Calculations on gadolinium copper oxide (100) (space group I4/mmm, no. 139) (7.7 Å thick film) with PBEsol yield an average distance from each atom to its closest neighbor of 2.064 angstrom, a slab thickness between the outermost nuclei of 5.898 angstrom and a smallest interatomic separation of 1.857 angstrom.

Calculations on MnFe2PtNi2 (space group Pm, no. 6) with PET-OMat-S (machine-learned potential) yield a formation enthalpy of -0.1 eV atom⁻¹.

With HSE06, we obtain for Mg at the Ga position in niobium gallium carbide MAX phase (1 out of 8) a DOS near EF (about ±0.4 eV) of 0.321 states/eV per atom.

With r2SCAN+SOC, we obtain for Ti2Bi (100) (space group I4/mmm, no. 139) (6.1 Å thick film) a γ_surf of 1.4 J/m^2.

Calculations on Hf2ReS3Se2Te (space group Cm) with rev-vdW-DF2 yield a volume of 22 Å³/atom.

Calculations on a neutral Y vacancy (6-fold site) in Y4ZnN3 (space group P63/mmc) (48-atom cell, from the pure elements) with PET-MAD-S 1.6 (machine-learned potential) yield a defect formation energy of 4.2 eV.

Calculations on Nb at the Ta position in TaMoN (space group P4/nmm, no. 129) (1 out of 8) with r2SCAN+SOC yield a DOS near EF (about ±0.4 eV) of 0.263 states/eV per atom.

Calculations on PtAgO2 (space group P2/m, no. 10) with MACE-MPA-0 (machine-learned potential) yield a B0 of 92 GPa.

With r²SCAN, we obtain for CoCu3Al4 (space group P4/mmm, no. 123) a formation enthalpy of -0.3 eV atom⁻¹.

Calculations on Mg at the Zn position (site 2 of 2) in alpha-zinc orthosilicate (1 out of 12) with PBEsol yield a substitution energy E_sub of -2.7 eV.

Calculations on Sb substituting for S (site 3 of 4) in Hg2Zn3S4Se (space group Cm) (1 in 20) with LDA yield a theoretical maximum gap around the Fermi energy of 0.230 eV and a theoretical occupied-unoccupied gap of 0.000 eV.

With r2SCAN+SOC, we obtain for a neutral Zr vacancy in ZrMoSeTe3 (space group P3m1, no. 156) (simulation box of 24 atoms) a DOS near EF (about ±0.4 eV) of 0.152 states/eV per atom.